Simulation summary

compound & symmetry & functional & result \\
\hline
W2TeSe3 & No. 194 & r²SCAN+rVV10 & net magnetization 0.00 μB/atom \\
BaScGe (001) surface & No. 129 & r²SCAN & electron work function 2.35 eV \\